DFT results

bare (111) face of copper, reaction Co(iPr-amd)2 → C16H33CoN4* + H* (by C-H scission; Co(iPr-amd)2 = bis(N,N'-diisopropylacetamidinato)cobalt), 1.48 nm² cell | r²SCAN+rVV10 | Bader charge of the reacting C atom at the transition state 0.54 e | Bader charge of the reacting H atom at the transition state -0.24 e